Computed values

- tetragonal Hf2As [P4/nmm, no. 129]: SevenNet-0 (machine-learned potential) average volume per atom 19.3 Å³ per atom
- monoclinic BaCuCrTe3 [P2_1/m, no. 11], (010) facet, slab thickness = 4.2 Å: r2SCAN+rVV10 IP 4.73 eV
- tetragonal YB4 [P4/mbm, no. 127], P dopant on a B site (P_B) (site 1 of 3), on 1 of 32 sublattice sites: DFT-PBEsol N(E) within ~0.4 eV of EF 0.129 states/eV per atom
- monoclinic Ag2HgGeSeTe3 [Cm, no. 8], (010) facet, slab thickness = 4.4 Å: hybrid DFT (HSE06) IP 6.03 eV
- monoclinic ZrTiTe3 [P2_1/m, no. 11]: PET-OMAD-S (machine-learned potential) average volume per atom 25.2 Å³ per atom
- Co3Cu [P4/mmm]: PET-OMat-S (machine-learned potential) formation energy per atom 0.09 eV per atom
- Ta4CrW3N4 [I4mm]: DFT-PBEsol average volume per atom 11.9 Å³ per atom
- wurtzite-derived ZnSiN2, Rh dopant on a Zn site (Rh_Zn), on 1 of 8 sublattice sites: SCAN+rVV10 (remark: doubtful: it includes the strain energy of another functional's geometry) substitution energy E_sub 3.51 eV
- monoclinic CaP2N4 [Cc, no. 9], Sb dopant on a P site (Sb_P) (site 2 of 2), on 1 of 8 sublattice sites: hybrid DFT (HSE06) lattice parameter a 7.138 angstrom, lattice parameter b 11.74 angstrom, cell length c 5.356 angstrom, mean dopant–neighbour distance over the 4 closest atoms 1.946 angstrom, per-atom volume change ΔV/V0 5.710 %
- PdAu2Sn6, (100) surface slab, thickness: approx. 10 Å, indexing: ordered cell: hybrid DFT (HSE06) calculated band gap Eg 0.00 eV
- Cr [Im-3m], (311) surface, 5.5 Å film: MS1 N(E) within ~0.2 eV of EF 0.923 states/eV per atom
- trigonal IrPt2 [P-3m1, no. 164], Ru dopant on an Ir site (Ru_Ir), on 1 of 9 sublattice sites: SCAN+rVV10 (remark: doubtful: it includes the strain energy of another functional's geometry) substitution energy E_sub -0.40 eV
- GdCuGa3 [I4mm], (100) surface, 4.1 Å film: hybrid DFT (HSE06) calculated band gap Eg 0.00 eV
- monoclinic CaLa2Ru [C2/m, no. 12], (100) facet, slab thickness = 18.8 Å: r2SCAN+SOC N(E) within ~0.2 eV of EF 0.743 states/eV per atom
- rhombohedral InNiO3 [R3c, no. 161], (11-20) facet, slab thickness = 10.4 Å: HISS magnetic moment 0.20 Bohr magnetons per atom
- beta-Mg2SiO4, Ge dopant on a Si site (Ge_Si), on 1 of 4 sublattice sites: hybrid DFT (HSE06) lattice parameter a 5.728 angstrom, lattice parameter b 11.52 angstrom, cell length c 8.293 angstrom, mean dopant–neighbour distance over the 4 closest atoms 1.763 angstrom, per-atom volume change ΔV/V0 1.688 %
- cubic V [Fd-3m, no. 227], (001) facet, slab thickness = 8.0 Å: DFT-PBEsol N(E) within ~0.2 eV of EF 1.212 states/eV per atom
- hexagonal Hf4ZnInN2 [P-6m2, no. 187], neutral Zn-on-In antisite defect (Zn_In), supercell size: 32 atoms: DFT-PBEsol N(E) within ~0.4 eV of EF 0.344 states/eV per atom
- tetragonal V8Mo [I4/mmm, no. 139], (100) facet, slab thickness = 8.9 Å: DFT (LDA) N(E) within ~0.2 eV of EF 1.258 states/eV per atom
- orthorhombic Y2PdAuAl4 [Amm2, no. 38], neutral Y-on-Pd antisite defect (Y_Pd), supercell size: 32 atoms: DFT-PBEsol N(E) within ~0.4 eV of EF 0.410 states/eV per atom
- tetragonal BaTa2O6 [P4/mmm, no. 123], neutral Ta-site vacancy (V_Ta), supercell size: 36 atoms: hybrid DFT (HSE06) calculated widest band gap in the vicinity of the Fermi level 1.450 eV, calculated electronic gap between occupied and empty levels 0.000 eV [measured: undoped BaTa2O6 (orthorhombic): band gap = 4.1 eV]
- monoclinic CuGeO3 [P2_1/c, no. 14], (010) facet, slab thickness = 13.5 Å: r2SCAN+D3(BJ) IP 6.94 eV
- monoclinic ReI3 [P2_1/m, no. 11], S dopant on an I site (S_I) (site 3 of 6), on 1 of 18 sublattice sites: r2SCAN+rVV10 lattice parameter a 8.739 angstrom, lattice parameter b 11.32 angstrom, cell length c 9.143 angstrom, mean nearest-neighbor distance dNN of the dopant site 2.128 angstrom, per-atom volume change ΔV/V0 -3.510 %
- TiNi6Ge [P4/mmm], Cu substituting for Ni (next to 8 Ni and 4 Ti), 1 in 24: DFT-PBEsol N(E) within ~0.4 eV of EF 0.477 states/eV per atom
- triclinic ordered Cu2HgSiS2Te0.5Se1.5 [P1, no. 1]: hybrid DFT (HSE06) average volume per atom 21.7 Å³ per atom
- cubic Fe3Ge [Pm-3m, no. 221], Li dopant on a Fe site (Li_Fe), on 1 of 24 sublattice sites: DFT (r2SCAN) N(E) within ~0.4 eV of EF 0.535 states/eV per atom, DOS spin polarization near EF -8.25 %, total spin moment ms of the cell 55.85 μ_B, largest single-site spin moment (m_max) 2.545 μ_B
- orthorhombic In5AlP4Sb2 [Pmm2, no. 25], neutral Sb-on-In antisite defect (Sb_In) (next to 3 P and 1 Sb), 24-atom supercell, elemental reference states: DFT (r2SCAN) E_form 2.19 eV
- tetragonal NiAuIn4 [P4/mmm, no. 123], neutral Ni-site vacancy (V_Ni), supercell size: 24 atoms: DFT (r2SCAN) N(E) within ~0.4 eV of EF 0.395 states/eV per atom
- trigonal SrAl2H2 [P-3m1, no. 164], (11-20) facet, slab thickness = 11.3 Å: hybrid DFT (HSE06) workfunction 3.85 eV
- Tl2ReCl6 [Fm-3m], (111) surface, 5.6 Å film: DFT-PBEsol (remark: not the ground state) conduction band minimum below the vacuum level 4.82 eV
- Sr2Ni4GaGe [P21/m]: DFT (r2SCAN) lattice parameter a 5.684 angstrom, lattice parameter b 6.595 angstrom, cell length c 8.174 angstrom, ρ_calc 5.987 g/cm3, average distance from each atom to its closest neighbor 2.529 angstrom, lattice angle β of the conventional cell 90.03 °
- tetragonal PdGaAl [I4mm, no. 107], Zn dopant on a Ga site (Zn_Ga), on 1 of 9 sublattice sites: hybrid DFT (HSE06) N(E) within ~0.4 eV of EF 0.200 states/eV per atom